ruthenium interstitial in amorphous Zr$_{2}$Al$_{2}$O$_{7}$, charge +3, Fermi level at mid-gap, mean over cells' lowest sites by r2SCAN (remark: not checked against measurements; a learned potential made the glass) -> solution energy (against bulk Ru) 2.91 eV, solution energy (against a free Ru atom) -3.36 eV
gas-phase dissociation InMe3(thf) → InMe2(thf) + CH3, thf: tetrahydrofuran by r2SCAN-D4//ωB97X-D3(BJ) (remark: not checked against measurements) -> bond dissociation energy at 0 K 2.54 eV
Cl/Si(100)-(2×1) at one Cl per dimer atom, reaction MoO2Cl2 → MoO2Cl2(Cl)* (in which the surface's Si-Cl bond parts, with what it took from the surface in brackets), 1.18 nm² cell by r2SCAN+rVV10 -> O-Si distance at the transition state (a bond that the reaction forms) 1.85 Å, Si-Cl distance at the transition state (a bond that the reaction breaks) 2.26 Å, lower bound on the transition state's imaginary frequency 31 cm-1, zero-point correction to the transition-state energy (relative to the separated reactants) 0.01 eV
amorphous TiO$_{2}$ with 4.1 OH/nm², HfCl4 adsorbed on a full inhibitor layer of butylphosphonic acid (bound by BuPO3H2 + OH* → PC4H10O3* + H2O; 3.4 per nm²), less one molecule per cell,, 1.46 nm² cell, gas at 10 Pa by transition-state theory on rev-vdW-DF2//r2SCAN+rVV10 (remark: not checked against measurements; a better pose may have been missed; one patch of a glass that a learned potential made; the reference layer relaxed to a lower form; with estimated vibrations) -> log10 of the equilibrium fractional coverage by the intact molecule, ignoring reactions (250 °C) -1.9
clean Si0.25Ge0.75(001)-2×1, band of the wag of SiH2 bonded to two Si (mixed with the twist of SiH2 bonded to two Si; one mode per cell) at the reacting site after the step Si2H6(g) → Si2H5* + H* (at the two atoms of one dimer (bare Si and bare Si)), 2.5 nm² cell by rev-vdW-DF2 (remark: not checked against measurements; the product may have lower forms) -> infrared intensity (per cell, field normal to the surface) 3.4 km/mol
bare NiSi(010), in the setting Pnma, whose b is the shortest axis, surface Ni atom (bonded to H and 5 Si, and to Al of the adsorbate; 0.2 Å above the adsorbate-free surface's top heavy atom) beside intact adsorbed AlH3(NMe3), coverage 0.89 per nm² by RPBE ΔSCF on r2SCAN+rVV10 geometries (remark: its lab check passed, but had no case like this; the thin slab distorts; the surface is metastable, as it has a lower form; at best metastable, as a reacted form is lower) -> core-level Ni 2p3/2 binding-energy shift (relative to the substrate's own line) -0.51 eV
glassy Ga$_{2}$O$_{3}$, O atom (bonded to 3 Ga; 3.08 Å from the defect) (the 3rd highest in coupling of 3 such) at an O vacancy (charge 0; the missing O was bonded to 3 Ga; nearest metals Ga at 1.3 Å, Ga at 1.8 Å, Ga at 1.9 Å, Ga at 3.2 Å and Ga at 3.4 Å) by LAK on r2SCAN geometries (remark: such values missed their lab check; a learned potential made the glass; includes a lasting rearrangement of the glass) -> quadrupole coupling C_Q of ¹⁷O 4.82 MHz
amorphous SiBCN (hydrogen content 8 at.%, cell composition Si$_{28}$B$_{24}$N$_{54}$C$_{8}$H$_{10}$), reaction Si-C + HF → Si-F + H-C of one molecule with one Si-C bond, at one 1.77 Å bond picked for a low product, with the attacked Si bonded to 2 N and 1 C, and the leaving C to 1 B and 2 Si at angles of 110° and 117° to the bond, before the molecule comes by r2SCAN+rVV10 (remark: the glass is a bond-switching model) -> Bader charge of the attacked Si 2.78 e, Bader charge of the leaving C -2.62 e
Ag(111) (clean surface), ordered monolayer of the thiol C6H5F9S (R-SH → RS* + ½ H2, R = 1H,1H,2H,2H-perfluorohexyl), 3.47 molecules per nm², 1 per cell by r2SCAN+rVV10 on rev-vdW-DF2 geometries (remark: this kind of calculation missed its lab check; without the metal adatoms that real thiolates bind; such changes were mostly too negative) -> change in work function on coating 1.05 eV
ruthenium aluminide (space group Pm$\bar{3}$m), substitutional Al on the Ru sublattice paired with a single Ru vacancy by PBEsol + transition-state theory with r2SCAN vibrations (remark: the same calculation in r2SCAN missed its lab check on diffusion in compounds; uses lower magnetic states in which it wasn't relaxed) -> log10 of the defect's own diffusion coefficient in cm²/s at 300 °C -24.1
amorphous Al$_{2}$O$_{3}$ with 7.2 OH/nm², reaction CH3S* + H* → MeSH at a full inhibitor layer of methanethiol (bound by MeSH + OH* → CH3S* + H2O; 4.5 per nm²), 1.11 nm² cell by rev-vdW-DF2//r2SCAN+rVV10 (remark: r2SCAN+rVV10 missed its lab check on layers' densities and losses; one patch of a glass that a learned potential made; the slab has a lower form) -> reaction energy (to the adsorbed products) 0.80 eV, reaction energy (to the separated products) 1.85 eV, desorption energy of the gaseous product 1.04 eV
bare monoclinic ZrO2(-111), surface Zr atom (bonded to 6 O, and to O of the adsorbate; 1.4 Å below the adsorbate-free surface's top heavy atom; one of 3 alike) beside intact adsorbed Mo(CO)6, coverage 0.75 per nm² by r2SCAN on r2SCAN+rVV10 geometries -> Bader charge of Zr (ground state) 2.65 e, range of the initial-state Zr 3d5/2 shifts over the like atoms (highest less lowest) 0.11 eV
Hf-doped layered hexagonal Al$_{0.67}$Sc$_{0.33}$N with charge-compensating cation vacancies (Hf on 6.25%, vacancies on 2.08% of cation sites), layers held flat, stress-free, one quasi-random Al28Sc16Hf3N48 cell by HSE06 on r2SCAN+rVV10 geometries (remark: not checked against measurements) -> energy relative to the wurtzite phase 48.1 meV per formula unit
In at the (10-12)[1-210] symmetric tilt grain boundary in hcp Ru, substituting on the most open Ru site, one solute atom per 0.69 nm² by r2SCAN (remark: this method missed its lab check) -> segregation energy from a substitutional site in bulk Ru (negative if bound) -0.68 eV
hydroxyl-covered monoclinic HfO$_{2}$(001) with a bridging OH density of 7.6 × 10¹⁴ cm⁻², O atom (in C6H17HfN2O; bonded to H and Hf, and to Hf of the surface) of the adsorbed product of the step O-Hf(NEtMe)3* + H2O → O-Hf(NEtMe)2(OH)* + HNEtMe (earlier: Hf(NEtMe)4 binds at O-H and loses NEtMe as HNEtMe), coverage 0.95 per nm² by r2SCAN ΔSCF on r2SCAN+rVV10 geometries (remark: not checked against measurements; the product may have lower forms) -> core-level O 1s binding-energy shift (relative to O bonded to 2 H in gaseous H2O) -2.97 eV, initial-state part of the O 1s shift (relative to O bonded to 2 H in gaseous H2O) 0.26 eV, final-state (screening) part of the O 1s shift (relative to O bonded to 2 H in gaseous H2O) -3.23 eV
dissociative electron ionisation of an isolated Si(SiH$_{3}$)F$_{3}$ molecule into Si(SiH$_{3}$)F$_{2}$⁺, atomic fluorine and 2 outgoing electrons by PBE0-D3(BJ)//ωB97X-D3(BJ) (remark: not checked against measurements) -> thermochemical threshold energy at 0 K 14.14 eV
aqueous cleavage of the Hf-O bond of Hf(OH)3-OZr(OH)3 (a cluster model of doped or mixed HfO2) by HF with H3O⁺, 3 further explicit waters, etchant at 1 mol/L, its parts already together, a path on which the metal first binds the new group by r2SCAN-D4/SMD//B3LYP-D4 (remark: this method missed its lab check; the change with temperature is unreliable; another path, with a much lower barrier, may be taken instead; the metal has fewer neighbors than in many solids, so may react far more easily than its film; the metal may hold too few waters; ωB97M-V's barriers on metals are below measured ones; forms with a further bridge, which can be much lower, were left out) -> log10 of the Eyring rate per bond in s⁻¹ (80 °C, 1 mol/L of preassociated etchant) 3.3
the reaction cyclo[C(CH2CH3)CH2CH2CH2CH2]* → cyclo[C(CH2CH3)CH2CH2CH2CH]* + H* on Si-terminated NiSi2(111) by optB88-vdW//rev-vdW-DF2 (remark: not checked against measurements) -> reaction energy (each species adsorbed separately) 0.31 eV
SnO2 (P42/mnm) with S on 2.08% of the O sites (1.1×10²¹ cm⁻³), periodic array of neutral dopants, at the undoped r2SCAN lattice, site symmetry m, no spin-orbit coupling by TASK on r2SCAN geometries (remark: not checked against measurements; another form is close in energy, and other methods may prefer it) -> shift of the conduction band edge on doping (aligned at the host's cores) 0.104 eV, spectral weight kept by the conduction band edge 98 %, share of the conduction band edge on S 1.5 %
CH$_{2}$NH$_{2}$⁺ → NH$_{2}$CH⁺ + H (gas phase), parent molecule: aminomethyl radical by ωB97M-V//ωB97X-D3(BJ) (remark: not checked against measurements) -> dissociation energy at 0 K 5.06 eV
a-In–Ga–Zn–O with cation ratio In:Ga:Zn = 1:1:2, O atom (bonded to 3 In and 1 Zn; to 2 In and 1 Zn without the defect; 3.18 Å from the defect) at an O vacancy holding one H (charge -1; as H on metal; the missing O was bonded to 1 In, 1 Ga and 2 Zn; nearest metals Zn at 1.9 Å, Zn at 1.9 Å, In at 2.5 Å, Ga at 2.9 Å and In at 3.4 Å) by HSE06 on r2SCAN geometries (remark: such values missed their lab check; a learned potential made the glass; it may ionize in a larger cell; metals trap two of the electrons, and in HSE06 such forms are almost never as stable as charge +1; includes a lasting rearrangement of the glass) -> quadrupole coupling C_Q of ¹⁷O 1.44 MHz
Rh(PF$_{3}$)$_{4}$* → Rh(PF$_{3}$)$_{3}$* + PF$_{3}$* on Al/Rh-terminated RhAl(110) by rev-vdW-DF2 (remark: this method puts whole depositions too far uphill) -> reaction energy (each species adsorbed separately) -1.86 eV
amorphous SiO2 with 4.1 OH per nm², reaction O-H* + Mo(cht)(CO)3 → O-Mo(CO)3(cht·H)* (Mo(cht)(CO)3 = tricarbonyl(cycloheptatriene)molybdenum) at a full inhibitor layer of butylphosphonic acid (bound by BuPO3H2 + OH* → PC4H10O3* + H2O; 3.4 per nm²), 1.45 nm² cell, gas at 10 Pa by transition-state theory on rev-vdW-DF2//r2SCAN+rVV10 (remark: not checked against measurements; an unconfirmed saddle; one patch of a glass that a learned potential made; the product can fall back, so it assumes a further step that takes 1 s; the slab has a lower form; with estimated vibrations) -> log10 of the net rate per site in s⁻¹, ignoring competing reactions (150 °C) -32.6, log10 of the net rate per site in s⁻¹, ignoring competing reactions (250 °C) -29.1, log10 of the net rate per site in s⁻¹, ignoring competing reactions (350 °C) -26.7
wurtzite GaN (space group P63mc), vacancy of Ga next to interstitial F, charge -2, Cs symmetry, local vibrational mode: the only one, mainly a stretch of N-F by r2SCAN -> isotope shift of the harmonic wavenumber (¹⁵N in place of ¹⁴N at an N 1.46 Å from the defect's F) -15.9 cm-1
gas-phase dissociative ionization e⁻ + BMe2(OMe) → BMe2 + OCH3⁺ (rearranged) + 2 e⁻ by B2GP-PLYP-D3(BJ)//ωB97X-D3(BJ) (remark: not checked against measurements) -> thermochemical threshold energy at 0 K 12.98 eV
decomposition of surface-bound CHF$_{3}$ to surface-bound CF$_{3}$ and hydrogen adatom on Rh(111) by r2SCAN+rVV10//rev-vdW-DF2 (remark: the same calculation in rev-vdW-DF2 missed its lab check; the slab's lower magnetic state isn't used) -> activation barrier from the adsorbed reactant 0.83 eV, energy of the transition state relative to the gas-phase reactant 0.55 eV
bare Ta(110), ordered monolayer of the thiol C10H5F17S (R-SH → RS* + ½ H2, R = 1H,1H,2H,2H-perfluorodecyl) by r2SCAN+rVV10 on rev-vdW-DF2 geometries (remark: not checked against measurements; a small difference, which magnifies errors) -> reaction energy per added molecule (on going from 2.61 to 3.26 per nm², negative if favourable) -4.3 eV, reaction energy per added molecule (on going from 3.26 to 3.72 per nm², negative if favourable) -3.1 eV
4H-silicon carbide, (O$_{\mathrm{i}}$–Al$_{\mathrm{Si}}$) defect complex, 4H polytype, charge 0, spin 1/2, on the quasi-cubic site of Si, about Cs symmetry, nucleus: Si with 4 C at 1.87 to 1.89 Å, 4.48 Å from the atom with the most spin, mean of 2 alike by PBEsol on HSE06 geometries (remark: the isotropic part lacks core polarization) -> isotropic ²⁹Si hyperfine coupling a -12.1 MHz, axial ²⁹Si hyperfine coupling b (A∥ = a + 2b) -1.59 MHz
NH$_{2}$/NH-terminated amorphous Si$_{3}$N$_{4}$ (4.3 NH$_{2}$/nm², 4.3 NH/nm²), reaction Ru(chd)(CO)3 → RuC9H8O3(NH2)* (in which the surface's Si-N bond parts, with what it took from the surface in brackets; Ru(chd)(CO)3 = tricarbonyl(1,3-cyclohexadiene)ruthenium), 1.16 nm² cell by r2SCAN+rVV10 (remark: one patch of a glass that a learned potential made; the slab has a lower form) -> Bader charge of the reacting Si atom at the transition state 3.19 e, Bader charge of the reacting N atom at the transition state -1.26 e, Bader charge of the reacting C atom at the transition state 0.97 e, Bader charge of the reacting O atom at the transition state -1.27 e
otherwise H-terminated Ge(110), band of the Ge-H stretch of GeH bonded to three Ge (2 modes per cell) at the reacting site after the step SiH4(g) → SiH3* + H* (at two bonded surface atoms (bare Ge and bare Ge)), 1.4 nm² cell by PBEsol (remark: the product may have lower forms) -> mean length of the stretching bonds 1.553 Å
wz-GaN with a cation-site Gd concentration of 16.7%, (0001) film at +2% biaxial strain, one quasi-random Ga40Gd8N48 cell, uniform polarization reversal through the layered hexagonal structure by r2SCAN+rVV10 (remark: 4f levels left out) -> volume per cation site (at the transition state) 24.26 Å³, c/a ratio (at the transition state) 1.482, calculated band gap (at the transition state) 1.73 eV
vanadium aluminum carbide (space group P6$_{3}$/mmc), Si$_{\mathrm{i}}$ defect by optB86b-vdW on r2SCAN geometries (remark: not checked against measurements) -> solution energy (against bulk Si) 2.83 eV